DFT results

We ran r²SCAN-D4//ωB97X-D3(BJ) on the gas-phase dissociative electron attachment e⁻ + SiCl3(OiPr) → SiCl2(OiPr)⁻ + Cl (remark: not checked against measurements) and found that its thermochemical onset at 0 K is 2.35 eV.
When dissociative electron ionisation of an isolated TiCl₂(NH₂)₂ molecule into TiCl₂(NH₂)⁺, neutral NH₂ and 2 outgoing electrons is calculated with r²SCAN-D4//ωB97X-D3(BJ) (remark: not checked against measurements), the thermochemical onset at 0 K is 11.35 eV.
When electron-impact ion-pair formation from gas-phase Si₂H₅Cl giving Si₂H₅⁺ and Cl⁻ (parent molecule: chlorodisilane) is calculated with r²SCAN-D4//ωB97X-D3(BJ) (remark: not checked against measurements), the thermochemical onset at 0 K is 8.68 eV.
We ran B2GP-PLYP-D3(BJ)//ωB97X-D3(BJ) on dissociative electron ionisation of an isolated SiH₂(CF₃) molecule into SiH₂⁺, neutral CF₃ and 2 outgoing electrons (remark: not checked against measurements) and found that its thermochemical onset at 0 K is 11.53 eV.
We ran B2GP-PLYP-D3(BJ)//ωB97X-D3(BJ) on the gas-phase DEA reaction HNC + e⁻ → CN⁻ + H (parent molecule: hydrogen isocyanide) (remark: not checked against measurements) and found that its thermochemical onset at 0 K is 0.86 eV.
We ran PBE0-D3(BJ)//ωB97X-D3(BJ) on the gas-phase DEA reaction MnO(OH)₂ + e⁻ → Mn(OH)₂⁻ + O (remark: not checked against measurements) and found that its thermochemical onset at 0 K is 2.32 eV.
When electron-impact ion-pair formation from gas-phase SiBr₃I giving SiBr₃⁺ and I⁻ is calculated with CCSD(T)//ωB97X-D3(BJ) (remark: not checked against measurements), the thermochemical onset at 0 K is 7.56 eV.
When the gas-phase DEA reaction CrOBr + e⁻ → CrBr⁻ + O is calculated with CCSD(T)//ωB97X-D3(BJ) (remark: not checked against measurements; some of this molecule's thresholds have a large triples correction; a ground state's spin is unsure), the thermochemical onset at 0 K is 3.89 eV.
When the gas-phase ion-pair formation e⁻ + SiCl2(OMe2) → SiCl(OMe2)⁺ + Cl⁻ + e⁻ is calculated with r²SCAN-D4//ωB97X-D3(BJ) (remark: not checked against measurements), the thermochemical onset at 0 K is 6.79 eV.
When the gas-phase dissociative electron attachment e⁻ + BMe2I → BMeI + CH3⁻ is calculated with r²SCAN-D4//ωB97X-D3(BJ) (remark: not checked against measurements), the thermochemical onset at 0 K is 4.22 eV.
We ran B2GP-PLYP-D3(BJ)//ωB97X-D3(BJ) on dissociative electron attachment to gas-phase MoCl₅(NCO) forming NCO⁻ and MoCl₅ (remark: not checked against measurements) and found that its thermochemical onset at 0 K is -1.48 eV.
We ran CCSD(T)//ωB97X-D3(BJ) on PH(g) + e⁻ → P(g) + H⁻(g) (remark: not checked against measurements) and found that its thermochemical onset at 0 K is 2.26 eV.
We ran B2GP-PLYP-D3(BJ)//ωB97X-D3(BJ) on the gas-phase dissociative electron attachment e⁻ + SiMe3(dmp) → SiMe3⁻ + dmp (dmp: 3-dimethylaminopropyl) (remark: not checked against measurements) and found that its thermochemical onset at 0 K is 2.98 eV.
We ran CCSD(T)//ωB97X-D3(BJ) on dissociative electron attachment to gas-phase CHClBr₂ yielding Br⁻ and CHClBr (remark: not checked against measurements) and found that its thermochemical onset at 0 K is -0.75 eV.
We ran B2GP-PLYP-D3(BJ)//ωB97X-D3(BJ) on the gas-phase dissociative ionization e⁻ + AlH(OiPr) → Al(OiPr) + H⁺ + 2 e⁻ (remark: not checked against measurements) and found that its thermochemical onset at 0 K is 14.99 eV.
When F⁺ fragment ion production via e⁻ + AlF₂I → AlFI + F⁺ + 2e⁻ in the gas phase is calculated with CCSD(T)//ωB97X-D3(BJ) (remark: not checked against measurements), the thermochemical onset at 0 K is 23.94 eV.
We ran B2GP-PLYP-D3(BJ)//ωB97X-D3(BJ) on the gas-phase dissociative electron attachment e⁻ + ZrCl2(NMe2)2 → ZrCl2(NMe2)⁻ + NMe2 (remark: not checked against measurements) and found that its thermochemical onset at 0 K is 3.13 eV.
We ran CCSD(T)//ωB97X-D3(BJ) on the gas-phase dissociative electron attachment e⁻ + MoOCl(OEt) → MoCl(OEt) + O⁻ (remark: not checked against measurements; some of this molecule's thresholds have a large triples correction) and found that its thermochemical onset at 0 K is 5.46 eV.
We ran CCSD(T)//ωB97X-D3(BJ) on the gas-phase dissociative electron attachment e⁻ + NHCl2 → NCl2⁻ (as loosely held pieces) + H (remark: not checked against measurements) and found that its thermochemical onset at 0 K is 1.26 eV.
We ran ωB97M-V//ωB97X-D3(BJ) on the gas-phase dissociative ionization e⁻ + PCl2(NEtMe) → PCl(NEtMe) + Cl⁺ + 2 e⁻ (remark: not checked against measurements) and found that its thermochemical onset at 0 K is 16.55 eV.
When F⁺ fragment ion production via e⁻ + ZnF(OH) → Zn(OH) + F⁺ + 2e⁻ in the gas phase is calculated with CCSD(T)//ωB97X-D3(BJ) (remark: not checked against measurements), the thermochemical onset at 0 K is 22.70 eV.
When the gas-phase dissociative ionization e⁻ + Mo(NtBu)2(OH) → Mo(NtBu)(OH) + NtBu⁺ (rearranged) + 2 e⁻ is calculated with r²SCAN-D4//ωB97X-D3(BJ) (remark: not checked against measurements), the thermochemical onset at 0 K is 10.33 eV.
We ran r²SCAN-D4//ωB97X-D3(BJ) on the gas-phase dissociative electron attachment e⁻ + Pd(hfac) → Pd⁻ + hfac (hfac: hexafluoroacetylacetonato) (remark: not checked against measurements) and found that its thermochemical onset at 0 K is 2.63 eV.
When dissociative ionization of gas-phase ReO₂Cl by electron impact to give ReO₂⁺ + Cl + 2e⁻ is calculated with PBE0-D3(BJ)//ωB97X-D3(BJ) (remark: not checked against measurements; a ground state's spin is unsure), the thermochemical onset at 0 K is 13.97 eV.
When dissociative ionization of gas-phase WFCl₅ by electron impact to give WFCl₄⁺ + Cl + 2e⁻ is calculated with B2GP-PLYP-D3(BJ)//ωB97X-D3(BJ) (remark: not checked against measurements), the thermochemical onset at 0 K is 10.86 eV.
When dissociative electron attachment to gas-phase MoOF₄ yielding F⁻ and MoOF₃ is calculated with r²SCAN-D4//ωB97X-D3(BJ) (remark: not checked against measurements), the thermochemical onset at 0 K is 1.47 eV.
When the gas-phase ion-pair formation e⁻ + TeO2Cl2 → TeO2Cl⁺ (rearranged) + Cl⁻ + e⁻ is calculated with B2GP-PLYP-D3(BJ)//ωB97X-D3(BJ) (remark: not checked against measurements), the thermochemical onset at 0 K is 8.02 eV.
We ran B2GP-PLYP-D3(BJ)//ωB97X-D3(BJ) on Cl⁺ fragment ion production via e⁻ + MoFCl₅ → MoFCl₄ + Cl⁺ + 2e⁻ in the gas phase (remark: not checked against measurements) and found that its thermochemical onset at 0 K is 14.52 eV.
When dissociative electron ionisation of an isolated In(OAc)₃ molecule into In(OAc)₂⁺, neutral OAc and 2 outgoing electrons is calculated with r²SCAN-D4//ωB97X-D3(BJ) (remark: not checked against measurements), the thermochemical onset at 0 K is 10.76 eV.
We ran r²SCAN-D4//ωB97X-D3(BJ) on the gas-phase dissociative ionization e⁻ + HfH2Cl → HfH2 + Cl⁺ + 2 e⁻ (remark: not checked against measurements) and found that its thermochemical onset at 0 K is 18.58 eV.
We ran PBE0-D3(BJ)//ωB97X-D3(BJ) on the gas-phase dissociative electron attachment e⁻ + SiF(OH)2 → SiF(OH) + OH⁻ (remark: not checked against measurements) and found that its thermochemical onset at 0 K is 1.85 eV.
We ran B2GP-PLYP-D3(BJ)//ωB97X-D3(BJ) on the gas-phase dissociative electron attachment e⁻ + TiO(OH) → TiO + OH⁻ (remark: not checked against measurements) and found that its thermochemical onset at 0 K is 2.82 eV.